We ran r2SCAN meta-GGA on F8 Na2 Pd1 Sn1 (P-1) and found that its [1−10]-direction electron mass is 2.2 m_e and its effective electron mass at 2° to the c direction is 12 m_e.

When Bi4B6O15 (C2/c) is calculated with r2SCAN with spin–orbit coupling, the valence-band spin splitting Δ_v is 0.00 meV, the valence-band linear Rashba/Dresselhaus spin-splitting coefficient is 0.00 eV Å, the magnitude of the conduction-band spin splitting is 0.00 meV and the k-linear conduction-band spin-splitting coefficient is 0.00 eV Å.

When Ag4 Al8 Ca1 (I4/mmm) is calculated with r2SCAN meta-GGA (remark: metallic, and in good metals electrons carry most of the heat), the ratio of bulk to shear moduli (K/G) is 1.76, the compressional wave velocity is 5.62 km/s, the transverse speed of sound is 3.19 km/s, the Debye-averaged speed of sound is 3.55 km/s, the Debye temperature T_D is 407 K and the amorphous limit of the lattice thermal conductivity is 0.99 W/mK.

When Ba3 Bi2 Sn9 (Immm) is calculated with r2SCAN meta-GGA, the lightness in the CIE L*a*b* color space is 84, the CIE 1976 a* coordinate is 0.00, the colour coordinate b* is -1 and the metric chroma C*_ab is 1.

When Al2 Ga3 Sr3 (Cmcm) is calculated with r2SCAN meta-GGA, the 44 component of the elastic stiffness tensor in Voigt notation is 29.6 GPa, the 55 component of the elastic stiffness tensor in Voigt notation is 42.8 GPa and the 66 component of the elastic stiffness tensor in Voigt notation is 36.8 GPa.

We ran r2SCAN meta-GGA on calcium nitride chloride (R-3m) and found that its electron mass m* in the basal (ab) plane is 0.60 m_e and its electron effective mass along c is 0.61 m_e.

We ran r2SCAN+rVV10 shifted to the HSE06 gap on Ba2 Cl1 F2 I1 (P4mm) and found that its ordinary-ray index of refraction at a wavelength of 589 nm is 1.82 and its n (E ∥ c, λ = 589 nm) is 1.80.

When Cs2RbMnCl6 (I4/mmm) is calculated with r2SCAN+U+rVV10, the energy above hull (E_hull) is 33 meV/atom and the density is 3.23 g/cm³.

When BiSnTe2 (Cmcm) is calculated with r2SCAN+rVV10, the wavelength of the reflectance dip is 670 nm and the reflectance at the dip is 64 %.

We ran r2SCAN meta-GGA on C1 Ga1 La1 Ru2 (Cmcm) and found that its 44 component of the elastic stiffness tensor in Voigt notation is 40.8 GPa, its 55 component of the elastic stiffness tensor in Voigt notation is 80.6 GPa and its 66 component of the elastic stiffness tensor in Voigt notation is 54.4 GPa.

When Fe1 La1 Rh1 Si2 (I-4m2) is calculated with r2SCAN meta-GGA, the lanthanum 5d density of states at the Fermi energy per eV per lanthanum atom is 0.60, the lanthanum 4f density of states at the Fermi energy per eV per lanthanum atom is 0.071, the iron 3d density of states at the Fermi energy per eV per iron atom is 1.25, the rhodium 4d density of states at the Fermi energy per eV per rhodium atom is 0.32 and the silicon 3p density of states at the Fermi energy per eV per silicon atom is 0.20.

When Ni1 O6 Po1 Ra2 (R-3m) is calculated with r2SCAN+U, the largest spin magnetic moment in an atom-centered sphere is 1.64 μ_B.

We ran r2SCAN meta-GGA on Cu3 F8 Rh1 (C222) and found that its net magnetic moment μ is 0.2 μ_B/atom.

When KTi3Bi5 (P6/mmm) is calculated with r2SCAN+rVV10, the intraband plasma frequency is 3.87 eV, the Fermi-surface rms average of v_F is 6.02 ×10⁵ m/s, the ρ_0λ product is 21.5 ×10⁻¹⁶ Ω m², the smallest principal plasma frequency is 1.11 eV, the largest principal value of ω_p is 4.67 eV and the ρλ product along the best axis is 14.8 ×10⁻¹⁶ Ω m².

We ran r2SCAN meta-GGA on Eu1 Nb8 O14 (Pbam) and found that its average QTAIM charge of Eu is 1.76 e, its average QTAIM charge of Nb is 2.00 e and its average QTAIM charge of O is -1.27 e.

When C4 Fe3 O12 Pb1 (C2) is calculated with r2SCAN+U, the principal component of the electric field gradient at the lead site is -9.58 ×10²¹ V/m² and the electric field gradient asymmetry η at the lead nucleus is 0.01.

We ran r2SCAN meta-GGA on Sc2CoNiAl4 (Amm2) and found that its occupation n_3p per Al atom is 2.4 and its centre of gravity of the occupied Al 3p states with respect to the Fermi energy is -3.03 eV.

When K1 O8 Sc1 Se2 (C2/m) is calculated with r2SCAN meta-GGA, the average electron effective mass is 1.40 m_e.

When Ba2 F10 Mg3 (C2/m) is calculated with r2SCAN meta-GGA, the 44 component of the elastic stiffness tensor in Voigt notation is 46.6 GPa, the 55 component of the elastic stiffness tensor in Voigt notation is 34.3 GPa, the 66 component of the elastic stiffness tensor in Voigt notation is 42.1 GPa, the 15 component of the elastic stiffness tensor in Voigt notation is -3.1 GPa, the 25 component of the elastic stiffness tensor in Voigt notation is 2.7 GPa and the 35 component of the elastic stiffness tensor in Voigt notation is 7.1 GPa.

When Ga1 Ni5 Se8 (F-43m) is calculated with r2SCAN with spin–orbit coupling, the spin magnetisation is 0.13 T.

When Ag1 Cs4 I3 (Cmmm) is calculated with r2SCAN+rVV10, the average electron effective mass is 0.97 m_e.

When Pd12PtZn3 (P4/mmm) is calculated with r2SCAN meta-GGA, the DOS at the Fermi level (SOC included) is 1.20 per eV per atom.

When Ac1 B1 O5 Si1 (P3121) is calculated with r2SCAN meta-GGA, the shortest B–O distance is 1.46 angstrom, the shortest Si–O distance is 1.60 angstrom and the shortest Ac–O distance is 2.48 angstrom.

We ran r2SCAN meta-GGA on Mn1 Ru4 Ti5 (P4/mmm) and found that its reflectance at 450 nm is 61 %, its reflectance at 550 nm is 58 %, its reflectance at 633 nm is 57 % and its reflectance at 650 nm is 56 %.